Task: estimate the result of a mean-field microkinetic model on RPBE//rev-vdW-DF2 (worse than guessing on published processes) for thermal ALD of CuAl on Al/Cu-terminated η2-CuAl(001) (axes b < c < a) from [CuCl]3, then Al(CH3)3 (doses: 10 Pa for 2 s then 100 Pa for 10 s, with 5 s purges) (remark: this model missed its lab check; growth may be false or begin too cold, as the functionals may put it too far downhill; growth from the precursor alone may be false; saturation is unsure, as dense layers rebuild the surface; self-limited growth, off the film's composition).
Answer: net per-cycle Al growth at 100 °C 0.00 atoms/nm², net per-cycle Cu growth at 100 °C 8.0 atoms/nm², net per-cycle Al growth at 200 °C 0.044 atoms/nm² and net per-cycle Cu growth at 200 °C 6.4 atoms/nm²

Q: What does r²SCAN on HSE06 geometries give for a complex of gallium replacing tin and antimony replacing tin (Ga(Sn)–Sb(Sn)) in cassiterite (SnO₂) (charge +1, spin 1/2, about Cs symmetry, nucleus: O with 1 Ga at 1.99 Å and 2 Sn at 2.07 Å, 2.8 Å from the atom with the most spin, mean of 2 alike) (remark: in a test radical the isotropic part was over 25% off the all-electron value)?
A: The isotropic hyperfine parameter a for ¹⁷O is -5.88 MHz and the ¹⁷O dipolar hyperfine coupling T (A∥ = a_iso + 2T) is -8.33 MHz.

Task: estimate the G0W0@ωB97X-D3(BJ)//ωB97X-D3(BJ) result for gaseous Ni(dmae)2 (name: bis(2-dimethylaminoethoxo)nickel) (remark: not checked against measurements).
Answer: electron binding energy of occupied level 19, numbered downward from the highest with degenerate levels taken together 14.6 eV, electron binding energy of occupied level 20, numbered downward from the highest with degenerate levels taken together 14.9 eV, electron binding energy of occupied level 21, numbered downward from the highest with degenerate levels taken together 15.8 eV, electron binding energy of occupied level 22, numbered downward from the highest with degenerate levels taken together 16.6 eV, electron binding energy of occupied level 23, numbered downward from the highest with degenerate levels taken together 19.1 eV and electron binding energy of occupied level 24, numbered downward from the highest with degenerate levels taken together 20.7 eV

Q: What does HSE06 on r²SCAN geometries give for an O atom (bonded to 1 In and 2 Ga; to 2 In and 2 Ga without the defect; 2.46 Å from the defect) at an O vacancy (charge 0; the missing O was bonded to 1 In, 2 Ga and 1 Zn; nearest metals Ga at 1.5 Å, Zn at 1.8 Å, In at 2.3 Å, Ga at 2.8 Å and Zn at 3.1 Å) in a-In–Ga–Zn–O with cation ratio In:Ga:Zn = 1:4:1 (remark: such values missed their lab check; a learned potential made the glass)?
A: The ¹⁷O NMR quadrupolar coupling parameter C_Q is 4.63 MHz.

Task: estimate the rev-vdW-DF2 result for CH₂CH₂I adsorbed on a (111) iridium surface already carrying 3.1 acetylacetonate groups per square nanometer (1.61 nm² cell, acac: acetylacetonate) (remark: this method missed its lab check on clean surfaces; the layer rearranges into a higher form than its reference, and a lower one may exist; an adsorbed state may be short-lived; the layer has a lower arrangement that the search missed; the search may have missed a lower arrangement of the layer).
Answer: E_f [CH₄(g)/HI(g)/H₂(g) reference] 1.13 eV

Q: What does PBEsol on HSE06 geometries give for S on C's site next to S on C's site in 4H-SiC (space group P63mc) (4H polytype, charge +1, spin 1/2, on the hexagonal site of C and the quasi-cubic site of C, about Cs symmetry, nucleus: C with 4 Si at 1.88 to 1.89 Å, 3.56 Å from the atom with the most spin, mean of 2 alike)?
A: The ¹³C isotropic hyperfine parameter a_iso is 31.3 MHz, the ¹³C anisotropic hyperfine parameter b (A∥ = a + 2b) is 0.19 MHz and the Voronoi atomic spin population ρ is 0.006 electrons.

Task: estimate the r²SCAN+rVV10 result for Hf₀.₂₅Zr₀.₇₅O₂ (polar orthorhombic Pca2₁) doped with Sc on 12.5% of the cation sublattice and charge-balanced by vacancies on 3.12% of O sites (zero external stress, random alloy modelled by one Zr₂₁Hf₇Sc₄O₆₂ SQS) (remark: not checked against measurements).
Answer: bulk modulus (Voigt–Reuss–Hill average) 202 GPa and shear modulus G (VRH) 84 GPa

Q: What does r2SCAN give for layered hexagonal (held flat) AlN with Y on 8.33% of the cation sites (clamped to the wurtzite phase's (0001) plane at -1% biaxial strain, one quasi-random Al44Y4N48 cell) (remark: not checked against measurements)?
A: The relative energy with respect to the wurtzite film is 486.8 meV per formula unit.

Task: estimate the r2SCAN result for an O atom (bonded to 2 In and 2 Zn; 2.83 Å from the defect) at an O vacancy holding one H (charge +1; as H on metal; the missing O was bonded to 1 In and 2 Zn; nearest metals Zn at 1.8 Å, Zn at 1.9 Å, In at 2.4 Å, In at 3.4 Å and Zn at 3.5 Å) in amorphous In-Zn oxide (In:Zn = 1:1) (remark: not checked against measurements; a learned potential made the glass; without the cell's charged background, about 0.2 eV higher per unit of positive charge; with the core hole its sign may differ).
Answer: ΔE_B(O 1s, initial state) with respect to the pristine-film O average 0.16 eV and O 1s BE shift (initial state only, same atom, defective minus pristine) 0.08 eV

Task: estimate the r²SCAN+rVV10 with HSE06 band edges result for a lithium interstitial (Liᵢ) in ordered AlSb₀.₇₅As₀.₂₅ (space group P-43m) (alloy with ordered site occupancies) (remark: a lower state may be missing).
Answer: max. stable charge state q 1 e and lowest stable net charge 0.00 e

Q: What does HSE06 on r²SCAN geometries give for an O atom (bonded to 4 Zn; 2.45 Å from the defect) at interstitial H (charge -1; as a hydroxyl; nearest metals Zn at 2.4 Å, Zn at 2.4 Å, Ga at 2.6 Å, In at 2.7 Å and Ga at 3.0 Å) in a-In–Ga–Zn–O with cation ratio In:Ga:Zn = 1:3:6 (remark: such values missed their lab check; a learned potential made the glass; metals trap two of the electrons, and in HSE06 such forms are almost never as stable as charge +1; includes a lasting rearrangement of the glass; the sign means little, as η is near 1)?
A: The ¹⁷O NMR quadrupolar coupling parameter C_Q is -3.39 MHz.

Q: What does ωB97M-V/SMD//B3LYP-D4 with 12 explicit outer waters and a learned potential's vibrations give for the aqueous conversion of [NiCl(H2O)5]²⁺ (octahedral, doublet) to [NiCl(H2O)5]²⁺ (octahedral, quartet) (remark: not checked against measurements; unsure by about 10 kJ/mol)?
A: The standard Gibbs energy change at 25 °C is 56.0 kJ mol⁻¹.

Q: What does r²SCAN on HSE06 geometries give for a complex of hafnium replacing aluminum and an aluminum vacancy (Hf(Al)–V(Al)) in wurtzite AlN (space group P6₃mc) (charge 0, spin 1, about Cs symmetry, nucleus: N with 2 Al at 1.81 Å and 1 Hf at 1.95 Å, 3.31 Å from the atom with the most spin)?
A: The ¹⁴N quadrupole coupling constant e²qQ/h is -1.32 MHz and the Voronoi atomic spin population ρ is 0.060 electrons.

Q: What does r²SCAN on HSE06 geometries give for vanadium replacing indium in bixbyite In₂O₃ (space group Ia-3) (charge 0, spin 1, on the In site with 6 O at a mean 2.19 Å, about C2 symmetry, nucleus: In with 6 O at 2.16 to 2.21 Å, 3.34 Å from the atom with the most spin, mean of 2 alike) (remark: the isotropic part lacks core polarization)?
A: The A_iso(¹¹⁵In) is 84.2 MHz and the axial hyperfine parameter b for indium-115 (with A∥ = a + 2b) is 0.85 MHz.

Task: estimate the harmonic transition-state theory on r²SCAN+rVV10//rev-vdW-DF2 result for the surface reaction HCOOH(ads) + F(ads) → HCOO(ads) + HF(ads) on Rh(111) bearing 9.9 preadsorbed F per nm² (slab area 1.01 × 10⁻¹⁴ cm² per cell) (remark: the same calculation in rev-vdW-DF2 missed its lab check on clean surfaces' barriers; only an estimate, as no saddle converged; the slab's lower magnetic state isn't used).
Answer: base-10 logarithm of the per-site forward rate constant in s⁻¹ at 200 °C and unit coverages 6.8, base-10 logarithm of the per-site forward rate constant in s⁻¹ at 300 °C and unit coverages 7.7 and base-10 logarithm of the per-site forward rate constant in s⁻¹ at 400 °C and unit coverages 8.4

Task: estimate the r2SCAN result for a Zn atom (bonded to 4 O; 3.59 Å from the defect) at an O vacancy with one H 2.3 Å away (charge +1; as H on metal; the missing O was bonded to 1 In, 1 Ga and 1 Zn; the metals nearest to the vacant site are In at 2.1 Å, Zn at 2.4 Å, Ga at 3.3 Å, In at 3.5 Å and Zn at 3.7 Å) in underdense amorphous InGaZnO₄ of density 5.24 g/cm³ (remark: not checked against measurements; a learned potential made the glass; includes a lasting rearrangement of the glass; without the cell's charged background, about 0.2 eV higher per unit of positive charge; with the core hole its sign may differ).
Answer: ΔE_B(Zn 1s, initial state) with respect to the pristine-film Zn average 0.01 eV and Zn 1s BE shift (initial state only, same atom, defective minus pristine) -0.04 eV

Task: estimate the ωB97M-V/SMD//B3LYP-D4 result for the oxidation of the Si-Si bond in the silicon cluster model SiH(SiH₃)₂-SiH₃ by H₂O₂ in aqueous solution (explicit solvation by 6 extra waters, 1 molar etchant, oxidation in more than one elementary step) (remark: this method missed its lab check).
Answer: Gibbs energy of activation at 25 °C taken as the largest increase from the reactants or any preceding minimum 122.7 kJ mol⁻¹, log10 of the pseudo-first-order Eyring rate constant per bond in s⁻¹ at 25 °C and 1 mol/L etchant -8.7 and Eyring log(k_2/M⁻¹ s⁻¹) per bond at 25 °C and infinite dilution -8.7

Q: What does rev-vdW-DF2 give for an isolated Cr adatom on Cl-terminated Si(100)-(2×1) (one Cl per dimer atom) (remark: the same calculation in r2SCAN+rVV10 missed its lab check on barriers; the adatom is metastable, as it's lower once it enters or rearranges the surface)?
A: The hopping barrier along the easiest diffusion direction is 0.150 eV.

Q: What does optB88-vdW//rev-vdW-DF2 give for the reaction Ti(N(CH3)2)2Cl2* → Ti(N(CH3)2)2Cl* + Cl* on Al-terminated Al3Ti(110) precovered with 17.1 H per nm² (slab area 1.4 × 10⁻¹⁴ cm² per cell) (remark: the same calculation in rev-vdW-DF2 missed its lab check on clean surfaces' barriers; the barrier may be far too high, as the path may not begin at the reactant's lowest pose; the layer rearranges into a higher form than its reference, and a lower one may exist; the search may have missed a lower arrangement of the layer; it binds differently on the clean surface)?
A: The transition-state destabilization relative to the clean surface, both energies referenced to the gas (positive = less stable) is 0.74 eV.

Q: What does HSE06 give for C on O's site next to Sr on Zr's site in monoclinic ZrO2 (space group P21/c) (in its lowest form at each charge) (remark: not checked against measurements)?
A: The relaxation volume for q = -1, E_F at the VBM is 16.0 Å^3 and the relaxation volume ΔV_rel of the -1 charge state, Fermi energy at the conduction band edge is 16.6 Å^3.

Task: estimate the PBEsol result for randomly distributed substitutional Zn on Ru sites in Ru (space group P6₃/mmc) (defect-to-lattice-site ratio 3.1:100).
Answer: shortest Zn–Zn distance 2.63 Å, smallest separation between any zinc atom and its nearest ruthenium neighbour 2.63 Å and shortest Ru–Ru distance 2.57 Å

Q: What does r2SCAN give for an O atom (bonded to 2 Ga and 2 Zn; 3.78 Å from the defect) at interstitial H (charge +1; as a hydroxyl; nearest metals Zn at 2.5 Å, Ga at 2.5 Å, Ga at 2.5 Å, Ga at 2.6 Å and Zn at 2.8 Å) in gallium zinc oxide (amorphous, 1 Ga per 1 Zn) (remark: such values missed their lab check; a learned potential made the glass; includes a lasting rearrangement of the glass)?
A: The ¹⁷O NMR quadrupolar coupling parameter C_Q is 2.29 MHz and the EFG asymmetry parameter η is 0.77.

Task: estimate the rev-vdW-DF2 result for an ordered monolayer of the amine C8H19N (R-NH2 → RNH2*, R = octyl) on unpassivated (010) face of β-Ga₂O₃ (1.46 × 10¹⁴ molecules/cm², 1 per cell).
Answer: n(gauche) for the tail bonds 0 per cell, mean number of surface anchoring bonds 1 per molecule and N_ads–Ga_surf bond distance 2.03 Å

Q: What does rev-vdW-DF2 give for H₂ adsorbed on a (321) molybdenum surface already carrying 2.4 acetylacetonate groups per square nanometer (1.67 nm² cell, acac: acetylacetonate) (remark: this method missed its lab check on clean surfaces; it may split as it lands)?
A: The E_ad (negative = bound) is -0.38 eV.